Computed values

Co substituting for Si at the Σ9 (221)[1-10] symmetric tilt grain boundary of fluorite CoSi2, solute coverage of 0.79 nm⁻² / r2SCAN meta-GGA (remark: a lower, rearranged form isn't counted) / nearest-neighbor Co-Si distance (shortest): 2.31 Å / d_min(Co-Co): 2.61 Å / cobalt solute charge by Bader partitioning: 0.05 e / GB expansion along the plane normal, referenced to the clean GB: -0.03 Å